Relaxed structures from a DFT study of Cr on Al's site at the threading mixed (a+c) dislocation in AlN (P63mc)

They can include metastable forms and reference structures, such as a clean host or a free molecule. Learned potentials proposed many of the starting structures, and made any amorphous part.

The defect in the dipole's cell (Al335CrN336, net moment 3 μB), relaxed in r2SCAN:
672
Lattice="18.421 -18.8895 1.8583 18.7425 18.8895 -2.6399 0 0 9.9566" pbc="T T T"
N 22.887 11.662 -1.555
N 16.703 11.745 -1.475
Al 27.486 7.244 -1.416
N 19.824 11.702 -1.434
N 15.285 14.508 -1.373
Al 25.935 9.861 -1.277
N 18.452 14.423 -1.258
N 21.544 14.38 -1.291
Al 26.065 4.591 -1.054
Al 24.431 7.217 -1.087
Al 13.501 9.94 -1.14
Al 15.113 7.202 -0.994
Al 22.87 9.878 -1.008
Al 24.455 12.525 -1.028
N 20.37 17.099 -0.986
N 17.281 17.155 -0.983
Al 18.259 7.216 -0.885
Al 21.365 7.207 -0.915
Al 16.653 9.922 -0.942
Al 19.783 9.899 -0.897
Al 15.136 12.659 -0.935
Al 27.887 2.048 -0.787
Al 16.837 4.514 -0.795
Al 19.959 4.52 -0.769
Al 23.035 4.526 -0.846
Al 18.293 12.603 -0.802
Al 21.398 12.574 -0.832
Al 34.474 0.981 -0.662
Al 31.391 1.259 -0.696
Al 24.846 1.862 -0.678
Al 29.558 -0.464 -0.559
Al 18.685 1.819 -0.574
Al 21.772 1.822 -0.6
Al 16.937 15.334 -0.614
Al 20.053 15.285 -0.587
Al 23.596 -0.875 -0.374
Al 26.657 -0.777 -0.402
N 31.876 4.684 -0.311
Al 18.883 18.009 -0.287
Al 25.474 -3.555 -0.087
Al 9.437 0.449 -0.071
Al 33.411 3.706 -0.104
N 30.39 -4.28 0.009
N 7.093 4.412 -0.011
Al 6.543 0.774 0.052
Al 3.483 0.865 0.056
Al 27.2 -6.245 0.214
Al 13.182 -3.683 0.235
Al 28.664 -3.449 0.161
N 28.982 4.658 0.317
N 8.838 7.098 0.315
Al 5.426 3.535 0.388
N 10.376 4.266 0.488
N 27.438 7.259 0.464
N 10.412 9.914 0.478
Al 30.363 -6.132 0.572
N 8.714 -4.665 0.627
Al 8.618 3.43 0.605
N 25.895 9.887 0.608
Al 11.769 -6.372 0.706
Al 30.55 3.883 0.714
Al 7.196 6.205 0.708
N 11.968 7.112 0.665
N 7.168 -7.271 0.784
N 26.049 4.574 0.827
N 24.41 7.219 0.799
N 13.525 9.938 0.777
N 32.606 -1.585 0.888
Al 29.018 6.412 0.879
N 15.128 7.189 0.918
N 22.846 9.893 0.884
N 24.407 12.563 0.859
Al 10.257 -9.017 0.97
Al 10.27 -3.877 0.994
N 13.681 4.408 0.97
N 23.041 4.516 1.047
N 18.268 7.209 1.019
N 21.362 7.205 0.981
Al 27.471 9.015 1.034
N 16.663 9.924 0.966
N 19.776 9.908 1.002
N 15.156 12.67 0.974
Al 32.21 -3.413 1.093
N 27.934 1.985 1.095
N 16.857 4.493 1.113
N 19.975 4.507 1.132
Al 10.365 6.12 1.053
N 18.282 12.622 1.1
N 21.367 12.599 1.065
Al 8.742 -6.414 1.196
N 5.812 -4.573 1.158
N 34.485 1.033 1.245
N 31.418 1.399 1.202
N 24.865 1.844 1.221
Al 11.942 8.968 1.21
N 29.53 -0.46 1.301
N 12.503 1.607 1.333
N 15.61 1.76 1.319
N 18.707 1.8 1.328
N 21.794 1.804 1.301
Al 25.98 6.358 1.301
N 20.006 15.32 1.314
N 16.902 15.357 1.291
Al 27.62 3.767 1.378
Al 13.559 6.254 1.426
Al 24.405 8.992 1.364
Al 13.525 11.774 1.374
N 7.787 -1.969 1.495
N 20.533 -0.908 1.54
N 23.612 -0.896 1.525
N 26.631 -0.769 1.469
Al 12.163 3.435 1.547
Al 22.926 6.313 1.54
Al 15.079 9.018 1.466
Al 21.329 8.994 1.549
Al 22.904 11.657 1.533
N 4.712 -1.836 1.597
N 11.32 -1.333 1.634
N 14.357 -0.998 1.638
N 17.447 -0.921 1.575
Al 34.24 -0.801 1.588
Al 24.612 3.647 1.637
Al 16.716 6.312 1.601
Al 19.839 6.313 1.634
Al 18.22 9.013 1.582
Al 16.691 11.726 1.595
Al 19.823 11.69 1.645
N 18.839 18.049 1.611
N 22.319 -14.389 1.711
N 19.202 -14.339 1.722
Al 7.375 -3.75 1.722
N 22.363 -3.617 1.748
Al 31.294 -0.499 1.723
Al 15.325 3.58 1.722
Al 15.259 14.454 1.69
N 19.257 -3.615 1.763
N 25.511 -3.583 1.824
N 9.411 0.481 1.792
Al 18.454 3.613 1.779
Al 21.551 3.614 1.753
N 33.386 3.785 1.767
Al 18.432 14.394 1.815
Al 21.531 14.358 1.792
Al 18.824 -17.982 1.934
N 16.149 -14.269 1.875
N 20.934 -11.685 1.875
N 24.081 -11.736 1.938
N 22.556 -9.017 1.946
N 20.95 -6.315 1.887
N 24.079 -6.316 1.935
N 16.183 -3.635 1.869
N 6.552 0.815 1.942
Al 23.38 0.924 1.939
Al 26.474 1.034 1.867
Al 29.57 1.423 1.899
N 17.837 -11.643 1.97
N 19.436 -8.99 1.964
N 17.851 -6.308 1.967
Al 4.381 -3.645 1.972
Al 14.131 0.831 2.014
N 3.501 0.895 1.954
Al 17.203 0.896 1.996
Al 20.289 0.907 1.98
Al 33.031 2.004 2.016
N 16.348 -8.977 2.131
N 25.7 -9.028 2.073
N 27.228 -6.266 2.123
N 13.157 -3.759 2.102
N 28.749 -3.539 2.118
Al 17.266 17.118 2.091
Al 20.347 17.072 2.09
Al 20.726 -15.299 2.209
N 14.771 -11.604 2.242
N 14.784 -6.34 2.186
Al 19.027 -1.802 2.216
Al 22.113 -1.798 2.194
Al 25.211 -1.745 2.201
Cr 28.285 -1.648 2.197
Al 11.171 0.52 2.179
Al 17.658 -15.26 2.285
Al 15.954 -1.825 2.287
Al 9.484 -1.49 2.332
Al 6.333 -1.021 2.274
Al 3.226 -0.926 2.326
N 5.448 3.57 2.295
Al 19.374 -12.581 2.449
Al 22.474 -12.618 2.428
N 13.271 -8.97 2.446
Al 20.83 -4.505 2.388
Al 23.957 -4.489 2.418
Al 12.902 -1.969 2.396
Al 20.988 -9.901 2.518
Al 19.414 -7.197 2.531
Al 22.518 -7.207 2.508
N 30.42 -6.15 2.494
Al 17.751 -4.505 2.459
N 8.631 3.433 2.495
N 30.409 3.703 2.486
Al 16.319 -12.535 2.635
Al 17.905 -9.877 2.619
Al 24.109 -9.931 2.567
Al 25.656 -7.198 2.622
N 11.718 -6.341 2.585
Al 27.134 -4.429 2.601
Al 8.186 1.589 2.65
N 7.225 6.223 2.618
N 11.729 -11.591 2.66
Al 16.351 -7.201 2.695
Al 14.724 -4.551 2.655
Al 5.102 1.74 2.653
Al 2.016 1.8 2.652
Al 27.251 -9.949 2.766
N 10.144 -3.661 2.765
Al 31.955 4.606 2.798
N 28.959 6.366 2.76
Al 14.844 -9.852 2.877
N 10.207 -8.992 2.852
Al 28.81 -7.125 2.887
N 27.424 8.987 2.918
Al 13.298 -12.479 3.031
Al 13.3 -7.206 3.009
N 32.168 -3.436 2.976
N 10.42 6.122 2.975
N 8.688 -6.361 3.075
Al 11.705 -4.553 3.1
Al 30.44 -4.317 3.104
Al 7.097 4.372 3.051
N 11.976 8.956 3.127
N 27.521 3.676 3.247
N 25.928 6.32 3.188
Al 11.791 -9.849 3.26
N 13.586 6.239 3.336
N 24.368 8.974 3.253
N 13.55 11.781 3.292
Al 10.263 -7.245 3.445
N 12.144 3.446 3.439
Al 29.089 4.622 3.439
N 22.887 6.286 3.435
Al 8.809 7.085 3.375
N 15.097 9.015 3.377
N 21.31 8.986 3.445
N 22.888 11.662 3.423
N 34.21 -0.767 3.48
N 24.552 3.596 3.53
N 16.712 6.298 3.506
N 19.815 6.295 3.534
N 18.219 9.012 3.485
Al 10.385 9.907 3.54
N 16.705 11.743 3.504
N 19.825 11.701 3.544
N 7.277 -3.666 3.588
N 31.284 -0.531 3.592
N 15.303 3.559 3.629
Al 10.423 4.294 3.574
Al 27.486 7.241 3.562
N 15.29 14.504 3.606
Al 8.832 -4.624 3.744
N 18.421 3.587 3.683
N 21.504 3.581 3.652
Al 11.951 7.122 3.725
Al 25.935 9.86 3.701
N 18.453 14.422 3.72
N 21.544 14.38 3.688
N 18.84 -17.949 3.836
N 23.33 0.88 3.841
N 26.431 0.948 3.777
N 29.522 1.314 3.786
Al 13.503 9.936 3.84
Al 7.216 -7.254 3.881
N 4.315 -3.6 3.864
N 14.104 0.797 3.91
N 17.167 0.863 3.895
N 20.245 0.872 3.881
N 33.014 2.049 3.896
Al 26.066 4.587 3.927
Al 24.432 7.215 3.891
Al 24.455 12.524 3.95
Al 32.619 -1.66 3.953
Al 13.658 4.45 4.031
Al 15.113 7.201 3.984
Al 16.654 9.921 4.037
Al 22.871 9.878 3.971
Al 15.138 12.656 4.044
N 20.371 17.099 3.992
N 17.284 17.154 3.996
N 20.742 -15.271 4.112
N 18.986 -1.836 4.115
N 22.075 -1.833 4.095
N 25.173 -1.803 4.105
N 11.153 0.551 4.054
Al 23.036 4.524 4.134
Al 18.259 7.215 4.094
Al 21.365 7.206 4.064
Al 19.783 9.899 4.081
Al 21.399 12.573 4.147
N 17.663 -15.227 4.181
N 15.913 -1.864 4.184
N 28.268 -1.774 4.151
N 9.426 -1.385 4.235
N 6.275 -0.967 4.177
N 3.173 -0.881 4.227
Al 27.887 2.032 4.2
Al 16.837 4.513 4.184
Al 19.96 4.52 4.21
Al 18.294 12.603 4.176
N 19.373 -12.56 4.346
N 22.486 -12.595 4.33
Al 5.825 -4.596 4.255
N 20.799 -4.527 4.289
N 23.935 -4.518 4.326
N 12.883 -2.023 4.276
Al 34.474 0.98 4.318
Al 31.389 1.245 4.285
Al 24.848 1.853 4.302
N 20.983 -9.893 4.418
N 19.389 -7.206 4.428
N 22.508 -7.216 4.412
N 17.708 -4.533 4.354
Al 29.57 -0.511 4.427
Al 12.504 1.672 4.403
Al 15.594 1.79 4.393
Al 18.686 1.818 4.404
Al 21.773 1.821 4.378
Al 16.937 15.333 4.364
Al 20.054 15.285 4.391
N 16.302 -12.511 4.522
N 17.884 -9.869 4.512
N 24.12 -9.926 4.475
N 25.664 -7.213 4.535
N 14.663 -4.586 4.54
N 27.12 -4.468 4.507
N 8.135 1.651 4.541
Al 17.357 -17.039 4.56
N 16.308 -7.214 4.584
Al 7.735 -2.044 4.593
Al 20.514 -0.89 4.617
Al 23.597 -0.877 4.602
Al 26.667 -0.813 4.591
N 1.972 1.842 4.551
N 5.06 1.787 4.553
N 27.278 -9.959 4.683
Al 4.683 -1.869 4.675
Al 11.291 -1.214 4.729
Al 14.344 -0.955 4.714
Al 17.43 -0.896 4.652
N 31.867 4.678 4.663
Al 18.884 18.009 4.691
Al 19.24 -14.373 4.804
Al 22.34 -14.419 4.785
N 14.804 -9.859 4.763
N 28.839 -7.142 4.807
Al 19.242 -3.597 4.842
Al 22.339 -3.599 4.822
N 13.251 -12.5 4.91
N 13.243 -7.233 4.893
Al 25.47 -3.568 4.894
Al 9.437 0.449 4.907
Al 33.409 3.705 4.871
Al 16.209 -14.309 4.969
Al 20.948 -11.699 4.953
Al 24.076 -11.75 5.007
Al 19.446 -8.988 5.045
Al 22.55 -9.016 5.019
Al 20.941 -6.303 4.965
Al 24.058 -6.305 5.007
N 11.622 -4.632 4.969
N 30.419 -4.3 5.001
Al 16.181 -3.609 4.954
Al 6.543 0.775 5.03
Al 3.483 0.865 5.034
N 7.093 4.412 4.967
Al 17.872 -11.658 5.057
N 11.743 -9.874 5.142
Al 25.679 -9.031 5.141
Al 17.856 -6.295 5.05
Al 28.667 -3.5 5.13
Al 16.374 -8.977 5.22
Al 27.195 -6.259 5.197
Al 13.182 -3.683 5.213
Al 14.824 -11.629 5.335
N 10.206 -7.276 5.325
Al 14.805 -6.32 5.28
N 28.982 4.646 5.299
N 8.838 7.098 5.293
Al 5.426 3.535 5.367
N 27.438 7.255 5.442
Al 13.314 -8.983 5.54
N 10.376 4.267 5.466
N 10.411 9.915 5.456
Al 30.37 -6.143 5.555
N 8.714 -4.666 5.605
Al 8.618 3.43 5.584
N 11.968 7.113 5.643
N 25.895 9.885 5.586
Al 11.769 -6.372 5.684
Al 30.552 3.875 5.704
Al 7.196 6.205 5.687
Al 11.787 -11.622 5.76
N 7.168 -7.272 5.762
N 26.051 4.567 5.807
N 24.411 7.217 5.778
N 13.523 9.941 5.757
N 24.407 12.563 5.837
Al 10.257 -9.018 5.949
N 32.614 -1.591 5.862
N 13.681 4.408 5.949
Al 29.017 6.406 5.857
N 15.128 7.19 5.897
N 16.662 9.925 5.944
N 22.847 9.893 5.862
Al 10.27 -3.877 5.972
N 23.044 4.512 6.026
Al 10.365 6.121 6.031
N 18.269 7.209 5.997
N 21.363 7.204 5.959
Al 27.47 9.012 6.012
N 19.776 9.907 5.981
N 21.366 12.599 6.043
N 15.153 12.672 5.953
N 5.812 -4.573 6.137
Al 32.204 -3.422 6.061
N 27.933 1.962 6.08
N 16.857 4.493 6.092
N 19.976 4.506 6.11
N 18.281 12.622 6.079
Al 8.742 -6.414 6.175
N 34.483 1.032 6.224
N 31.411 1.392 6.18
N 24.871 1.828 6.199
Al 11.941 8.969 6.189
N 29.544 -0.534 6.307
N 12.503 1.608 6.311
N 15.611 1.76 6.297
N 18.707 1.799 6.307
N 21.795 1.803 6.279
Al 25.98 6.353 6.28
Al 24.405 8.99 6.343
N 20.005 15.32 6.292
N 16.899 15.358 6.269
Al 27.62 3.753 6.359
Al 13.559 6.255 6.404
Al 15.078 9.02 6.445
Al 13.521 11.78 6.352
N 17.313 -16.997 6.458
N 7.787 -1.969 6.473
N 20.534 -0.909 6.518
N 23.616 -0.899 6.502
N 26.675 -0.837 6.486
Al 12.163 3.435 6.525
Al 22.927 6.31 6.518
Al 21.329 8.993 6.527
Al 22.904 11.656 6.511
N 4.713 -1.836 6.576
N 11.32 -1.333 6.612
N 14.357 -0.998 6.617
N 17.447 -0.921 6.553
Al 34.242 -0.804 6.566
Al 24.615 3.638 6.614
Al 16.716 6.313 6.579
Al 19.839 6.313 6.612
Al 18.22 9.014 6.56
Al 16.689 11.727 6.573
Al 19.822 11.69 6.623
N 18.838 18.049 6.59
N 22.319 -14.389 6.689
N 19.202 -14.339 6.7
Al 7.375 -3.75 6.7
N 19.255 -3.615 6.742
N 22.36 -3.618 6.727
Al 31.306 -0.511 6.706
Al 15.325 3.58 6.701
Al 21.551 3.613 6.731
N 33.385 3.787 6.742
Al 15.252 14.458 6.665
N 16.182 -3.635 6.847
N 25.495 -3.592 6.802
N 9.411 0.481 6.77
Al 26.474 1.002 6.845
Al 18.454 3.613 6.757
Al 18.43 14.394 6.793
Al 21.53 14.358 6.77
Al 18.824 -17.982 6.912
N 16.148 -14.269 6.854
N 20.933 -11.686 6.853
N 24.081 -11.737 6.917
N 17.836 -11.643 6.948
N 19.435 -8.99 6.942
N 22.555 -9.018 6.924
N 17.85 -6.308 6.945
N 20.949 -6.316 6.865
N 24.076 -6.319 6.913
N 6.552 0.815 6.92
N 3.501 0.895 6.933
Al 23.379 0.92 6.919
Al 29.564 1.375 6.862
Al 4.381 -3.645 6.95
N 28.685 -3.488 7.024
Al 14.131 0.831 6.992
Al 17.203 0.896 6.974
Al 20.289 0.906 6.958
Al 33.027 2.005 6.992
N 16.347 -8.978 7.109
N 25.7 -9.028 7.053
N 27.225 -6.263 7.107
N 13.157 -3.759 7.081
Al 17.265 17.118 7.07
Al 20.346 17.071 7.068
Al 20.726 -15.299 7.187
N 14.769 -11.606 7.22
N 14.784 -6.341 7.164
Al 19.028 -1.803 7.194
Al 22.114 -1.799 7.172
Al 25.203 -1.761 7.183
Al 28.296 -1.639 7.172
Al 11.171 0.52 7.157
Al 17.657 -15.26 7.264
Al 15.954 -1.825 7.266
Al 9.484 -1.49 7.311
Al 6.333 -1.021 7.253
Al 3.227 -0.926 7.305
N 5.448 3.57 7.274
Al 19.374 -12.581 7.427
Al 22.474 -12.618 7.406
N 13.27 -8.971 7.424
Al 17.75 -4.505 7.438
Al 20.828 -4.505 7.367
Al 23.951 -4.495 7.399
Al 12.902 -1.969 7.375
Al 20.988 -9.902 7.496
Al 24.109 -9.931 7.546
Al 19.413 -7.198 7.51
Al 22.516 -7.209 7.486
N 30.41 -6.141 7.475
N 8.63 3.433 7.473
N 30.419 3.725 7.473
Al 16.318 -12.535 7.614
N 11.727 -11.595 7.639
Al 17.904 -9.878 7.598
Al 25.655 -7.197 7.602
N 11.718 -6.342 7.563
Al 14.724 -4.551 7.634
Al 27.131 -4.414 7.561
Al 8.186 1.589 7.628
Al 5.102 1.74 7.631
Al 2.016 1.8 7.63
N 7.225 6.224 7.596
Al 27.25 -9.949 7.745
Al 16.35 -7.201 7.673
N 10.144 -3.661 7.744
N 28.959 6.374 7.737
N 10.207 -8.993 7.83
Al 31.963 4.617 7.78
Al 14.843 -9.853 7.855
Al 28.805 -7.124 7.867
N 32.158 -3.433 7.948
N 27.423 8.989 7.896
Al 13.297 -12.483 8.009
Al 13.3 -7.207 7.987
Al 7.097 4.372 8.03
N 10.42 6.122 7.954
N 8.688 -6.361 8.054
Al 11.705 -4.553 8.079
Al 30.422 -4.299 8.063
N 11.975 8.958 8.106
Al 11.79 -9.851 8.239
N 27.523 3.688 8.222
N 25.927 6.323 8.166
N 24.368 8.975 8.231
N 13.586 6.24 8.315
N 13.546 11.789 8.268
Al 10.263 -7.246 8.424
N 12.144 3.446 8.417
Al 29.091 4.631 8.413
N 22.887 6.287 8.413
Al 8.809 7.086 8.353
N 15.095 9.018 8.355
N 21.31 8.987 8.424
N 34.207 -0.767 8.459
N 24.551 3.6 8.505
N 16.712 6.299 8.484
N 19.815 6.296 8.512
N 18.218 9.013 8.463
Al 10.384 9.909 8.518
N 7.277 -3.666 8.566
N 31.286 -0.517 8.576
N 15.303 3.559 8.607
N 21.504 3.582 8.63
Al 10.423 4.295 8.552
Al 8.832 -4.625 8.722
N 26.426 0.968 8.741
N 29.525 1.34 8.746
N 18.42 3.587 8.661
Al 11.95 7.123 8.703
N 18.84 -17.949 8.814
N 4.315 -3.6 8.842
N 23.33 0.882 8.82
Al 7.216 -7.255 8.859
Al 32.613 -1.654 8.936
N 14.104 0.797 8.888
N 17.167 0.863 8.874
N 20.245 0.873 8.859
N 33.018 2.055 8.872
N 11.153 0.551 9.033
Al 13.658 4.45 9.009
N 20.743 -15.271 9.09
N 18.986 -1.836 9.094
N 22.075 -1.832 9.073
N 25.169 -1.798 9.082
N 28.251 -1.683 9.075
N 17.663 -15.227 9.159
Al 5.825 -4.596 9.233
N 15.913 -1.864 9.162
N 9.426 -1.385 9.214
N 6.275 -0.967 9.156
N 3.172 -0.881 9.205
N 19.374 -12.56 9.324
N 22.487 -12.595 9.309
N 17.709 -4.533 9.332
N 20.8 -4.527 9.267
N 23.94 -4.515 9.307
N 12.883 -2.023 9.254
N 20.984 -9.892 9.396
N 19.39 -7.205 9.406
N 22.51 -7.215 9.391
Al 12.504 1.673 9.382
Al 15.594 1.79 9.371
Al 17.356 -17.039 9.539
N 16.304 -12.51 9.5
N 17.885 -9.869 9.49
N 24.121 -9.924 9.454
N 25.667 -7.205 9.514
N 14.664 -4.585 9.518
N 27.138 -4.439 9.485
N 8.135 1.651 9.519
N 1.972 1.842 9.53
N 5.06 1.787 9.531
N 16.309 -7.213 9.562
Al 7.734 -2.044 9.572
Al 17.43 -0.896 9.63
Al 20.513 -0.89 9.596
N 27.278 -9.957 9.662
N 14.806 -9.856 9.741
Al 4.683 -1.869 9.653
Al 11.291 -1.214 9.707
Al 14.344 -0.955 9.692
Al 19.24 -14.372 9.782
Al 22.341 -14.418 9.763
N 28.838 -7.139 9.785
Al 19.243 -3.596 9.82
Al 22.34 -3.597 9.8
Al 16.209 -14.309 9.946
N 13.255 -12.493 9.887
Al 20.948 -11.698 9.931
N 13.244 -7.232 9.871
Al 20.942 -6.302 9.943
N 11.622 -4.632 9.948
Al 16.181 -3.608 9.932
Al 17.873 -11.657 10.035
Al 24.077 -11.749 9.985
Al 19.447 -8.988 10.023
Al 22.55 -9.015 9.998
Al 17.857 -6.294 10.029
Al 24.059 -6.302 9.986
N 11.744 -9.871 10.12
Al 25.681 -9.027 10.119
Al 16.375 -8.975 10.198
Al 14.827 -11.625 10.313
N 10.206 -7.275 10.303
Al 14.805 -6.32 10.258
Al 13.315 -8.982 10.518
Al 11.789 -11.619 10.737
N 17.314 -16.997 11.436
